When monoclinic Tl2HSBr (P21/m, monoclinic) (+2% uniaxial strain along [100], other dimensions held) is calculated with PBEsol, the softest optical mode frequency at q = 0 (negative if unstable) is 25.21 cm^-1, the mean electronic dielectric constant ε∞ is 6.926 and the static refractive index n(0) averaged over directions is 2.632.

When monoclinic BClBrI (P21/m, monoclinic) is calculated with PET-OMat-S+D3(BJ) (machine-learned potential), the softest optical mode frequency at q = 0 (negative if unstable) is 23.45 cm^-1.

We ran SOGGA on Ag2Ga2Se3Te (C2) and found that its softest optical mode frequency at q = 0 (negative if unstable) is 20.93 cm^-1.

When trigonal TiAs2O6H2 (P-3, trigonal) is calculated with SevenNet-0+D3(BJ) (machine-learned potential), the softest optical mode frequency at q = 0 (negative if unstable) is 82.42 cm^-1.

We ran r2SCAN+D3(BJ) on trigonal Zr3PtSe8 (P-3m1, trigonal) (at 6 GPa) and found that its softest optical mode frequency at q = 0 (negative if unstable) is 30.00 cm^-1.

We ran HSE06 on orthorhombic Zr4N3O (Cmmm, orthorhombic) and found that its softest optical mode frequency at q = 0 (negative if unstable) is 157.0 cm^-1.

We ran r2SCAN+D3(BJ) on Ba3Sb2O8 (R-3m) and found that its softest optical mode frequency at q = 0 (negative if unstable) is -44.66 cm^-1, its mean electronic dielectric constant ε∞ is 3.504, its static refractive index n(0) averaged over directions is 1.872 and its ne − no is 0.046.

We ran PET-MAD-S 1.6 (machine-learned potential) on Pb2Sn2HgSe5 (Cm) and found that its softest optical mode frequency at q = 0 (negative if unstable) is 22.68 cm^-1.

We ran PBEsol on trigonal AlB2P3 (P3m1, trigonal) (at 12 GPa) and found that its softest optical mode frequency at q = 0 (negative if unstable) is 86.68 cm^-1.

When tetragonal TaGe (I41md, tetragonal) is calculated with SevenNet-l3i5 (machine-learned potential) (remark: doubtful: it relaxed to a cell whose proportions differ from the given one's by over 8%), the softest optical mode frequency at q = 0 (negative if unstable) is 104.3 cm^-1.

When In2Ga4AlP7 (Imm2) (+2% uniaxial strain along [100], other dimensions held) is calculated with PBEsol, the softest optical mode frequency at q = 0 (negative if unstable) is 51.06 cm^-1.

We ran PBEsol on La3GaO (P4/mmm) and found that its softest optical mode frequency at q = 0 (negative if unstable) is 75.53 cm^-1.

We ran r2SCAN on rhombohedral CdGa4Sb4Te (R3m, rhombohedral) (on the lattice of CdGa4Bi4Te) and found that its softest optical mode frequency at q = 0 (negative if unstable) is 30.14 cm^-1.

We ran PBEsol on rhombohedral LaAuO2 (R-3m, rhombohedral) and found that its softest optical mode frequency at q = 0 (negative if unstable) is 82.83 cm^-1, its mean electronic dielectric constant ε∞ is 5.239, its static refractive index n(0) averaged over directions is 2.289 and its ne − no is -0.032.

When tetragonal KAuGe2 (P4/mmm, tetragonal) is calculated with SevenNet-0 (machine-learned potential), the softest optical mode frequency at q = 0 (negative if unstable) is -56.75 cm^-1.

We ran LDA on PbGe4C (I-4m2) (at 3 GPa) and found that its softest optical mode frequency at q = 0 (negative if unstable) is 30.08 cm^-1.

When cubic CrPt3 (Pm-3m, cubic) (on the lattice of CrAu3) is calculated with SevenNet-l3i5 (machine-learned potential), the softest optical mode frequency at q = 0 (negative if unstable) is 71.87 cm^-1.

When TaVMoRu (P4mm) (+1.5% biaxial strain in the (100) plane) is calculated with HSE06, the softest optical mode frequency at q = 0 (negative if unstable) is 127.0 cm^-1.

We ran PBEsol on rhombohedral MgSn4Se5 (R-3m, rhombohedral) and found that its softest optical mode frequency at q = 0 (negative if unstable) is 41.34 cm^-1.

We ran HSE06 on tetragonal Pb2CuAuO4 (P4/mmm, tetragonal) and found that its softest optical mode frequency at q = 0 (negative if unstable) is -85.30 cm^-1.

We ran Hartree-Fock on K2CaZrS4 (P2/m) and found that its softest optical mode frequency at q = 0 (negative if unstable) is 80.31 cm^-1.

When In2GeI4 (C2/m) (on the lattice of In2SnI4) is calculated with PBEsol, the softest optical mode frequency at q = 0 (negative if unstable) is -27.37 cm^-1, the mean electronic dielectric constant ε∞ is 6.870 and the static refractive index n(0) averaged over directions is 2.621.

When rhombohedral LuZrPSe (R3m, rhombohedral) is calculated with PBEsol, the softest optical mode frequency at q = 0 (negative if unstable) is 127.5 cm^-1, the basal-plane resistivity due to electron-phonon scattering at room temperature is 37.00 μΩ cm, the ρph(300 K) along c is 83.57 μΩ cm, the electron-phonon mass enhancement parameter λ is 0.207 and the average distance an electron travels between collisions at room temperature is 9.400 nm.

When Li3NbSe2Te2 (Cmm2) is calculated with SevenNet-0 (machine-learned potential), the softest optical mode frequency at q = 0 (negative if unstable) is 44.76 cm^-1.